Task: estimate the r2SCAN result for Ba3Mn4Ni2P6 (space group I4/mmm).
Answer: density 5.10 g/cm³, energy above competing phases 6 meV/atom, cohesive energy 4.23 eV/atom and states at Fermi level 0.25 per eV per atom

Task: estimate the PBE result for KIr$_2$O$_6$ (space group Fd-3m).
Answer: theoretical band gap 0.00 eV

Q: What does PBE0 give for MgBeF$_4$ (space group Cmcm)?
A: The theoretical least direct gap is 10.34 eV, the density is 2.80 g/cm³ and the energy above competing phases is 38 meV/atom.

Q: What does r2SCAN give for Y$_3$V$_2$N$_6$ (space group I4/mmm)?
A: The energy of formation is -1.57 eV per atom.

Q: What does r2SCAN+rVV10 give for cobalt dichloride (space group Cm)?
A: The splitting of the conduction edge between the spins is 0.23 eV.

Q: What does r2SCAN give for CuHgF$_4$ (space group I4/mcm)?
A: The density is 7.32 g/cm³, the energy above competing phases is -6 meV/atom and the cohesive energy is 3.04 eV/atom.

Q: What does HSEsol give for MgAl$_2$Se$_4$ (space group P-3m1)?
A: The theoretical band gap is 0.24 eV.

Task: estimate the r2SCAN result for Y3Sc2Ni5Sb5 (space group Imm2).
Answer: energy of formation -0.98 eV per atom

Task: estimate the PBE result for Pd2TbGe (space group Pnma) (remark: 4f moments left out).
Answer: net moment 0.00 μB per atom

Q: What does PBE give for Ag$_2$SrGeSe$_4$ (space group I222)?
A: The energy of formation is -0.67 eV per atom.

Task: estimate the PBE result for Sc2Al3Si2 (space group C2/m).
Answer: energy of formation -0.52 eV per atom

Task: estimate the r2SCAN result for Co$_8$Si (space group I4/mmm).
Answer: density 8.51 g/cm³, energy above competing phases 55 meV/atom, cohesive energy 4.77 eV/atom and states at Fermi level 0.65 per eV per atom

Task: estimate the r2SCAN result for NaGa$_2$H$_7$ (space group P2$_1$/c).
Answer: bulk modulus 6 GPa

Task: estimate the r2SCAN+U result for K$_2$CoFeO$_4$ (space group Pc).
Answer: largest atomic moment 3.64 μB, magnetisation 0.09 T and lead of parallel spins over the best other order -314 meV per magnetic atom

Q: What does HSE06 give for LuCu$_5$S$_4$ (space group P2$_1$/m)?
A: The energy of formation is -0.76 eV per atom.

Q: What does r2SCAN give for CsTlO$_2$ (space group Pbca)?
A: The density is 6.88 g/cm³, the energy above competing phases is 8 meV/atom and the cohesive energy is 3.18 eV/atom.

Task: estimate the r2SCAN result for LaGdAl$_2$O$_6$ (space group Pmn2$_1$).
Answer: volume 10.7 Å³ per atom

Task: estimate the r2SCAN result for Ti$_3$Mn$_2$Sn$_3$ (space group Cmcm) (remark: the magnetic order is undecided).
Answer: net moment 0.00 μB per atom

Task: estimate the r2SCAN+rVV10 result for Rb$_2$PdSe$_6$ (space group P-4).
Answer: density 4.59 g/cm³, energy above competing phases 86 meV/atom and cohesive energy 3.05 eV/atom

Task: estimate the r2SCAN+U fit to orders result for Mn$_2$F$_5$ (space group P4/n).
Answer: magnon bandwidth by the fit to orders 35 meV, Curie-Weiss temperature by the fit to orders -7 K, magnon speed by the fit to orders 4.0 km/s and mean-field Néel temperature by the fit to orders 198 K
When Mn2F5 (phase not stated) is measured, the Curie-Weiss temperature is -45 K (magnetic susceptibility).

Task: estimate the r2SCAN result for Tl2CaS2 (space group P-3m1).
Answer: energy of formation -1.24 eV per atom

Q: What does r2SCAN give for Co$_4$NiPt (space group C2)?
A: The net moment is 1.44 μB per atom.

Q: What does HSE06 give for strontium cerium oxide (space group Pnma)?
A: The theoretical band gap is 4.22 eV.

Task: estimate the r2SCAN's bands with HSE06's correction to the gap (with spin-orbit coupling) result for LiZrIrSn (space group F-43m) (temperature: 300, doping: 20).
Answer: theoretical band gap with spin-orbit coupling, negative for an overlap 2.14 eV